compound; space group; case; functional; mean outward shift of the defect site's first shell of neighbours [Å]; largest shift of a host atom [Å]
Pb6SnS7; Immm; Sn_Pb^{0} defect (site 3 of 3), 28-atom simulation cell; r²SCAN; -0.043; 0.057
Ba2Zr6O13; C2/m; V_Zr^{0} defect (site 2 of 3), 42-atom simulation cell; r²SCAN; 0.337; 0.586
Sr3Au9Ag2; C2/m; Ag_Au^{0} defect (8-fold site), 28-atom simulation cell; GGA-PBEsol; -0.011; 0.025
Ti3NbPt12; P4/mmm; V_Ti^{0} defect (site 2 of 2), 32-atom simulation cell; r²SCAN; -0.012; 0.202
Y6In2CO; Fm-3m; In_Y^{0} defect, 30-atom simulation cell; r²SCAN; 0.190; 0.413
ScCr2AlS6; R3; V_Cr^{0} defect (site 2 of 2), 30-atom simulation cell; r²SCAN; 0.065; 0.165
Al3As2Sb; Pm; V_As^{0} defect (site 3 of 4), 48-atom simulation cell; HSE; -0.182; 0.720
RhCo2Ni; P4mm; Co_Ni^{0} defect, 32-atom simulation cell; r²SCAN; 0.004; 0.027
ScGaO3; P6_3/mmc; Sc_Ga^{0} defect, 30-atom simulation cell; GGA-PBEsol; 0.082; 0.148
Sc2Rh5AlB2; P4/mbm; V_Sc^{0} defect, 40-atom simulation cell; r²SCAN; -0.009; 0.072
Na2TlAs; P21/m; neutral Na-on-Tl antisite, 32-atom cell; r²SCAN; 0.040; 0.221
VAu; P4/nmm; Vac_Au^{0} defect, 32-atom simulation cell; r²SCAN; -0.088; 0.179
C15 YbPt2; -; V_Yb^{0} defect, 24-atom simulation cell; r²SCAN; -0.047; 0.357
K2AsHF6; P1; V_F^{0} defect (site 2 of 6), 30-atom simulation cell; HSE; -0.164; 0.649
Pb3Zn2S5; Cm; V_S^{0} defect (site 1 of 5), 30-atom simulation cell; r²SCAN; 0.841; 0.863
ordered Cd0.6Hg0.4Se0.4Te0.6; Cm; V_Cd^{0} defect (next to 1 Se and 3 Te), 30-atom simulation cell; r²SCAN; -0.240; 0.265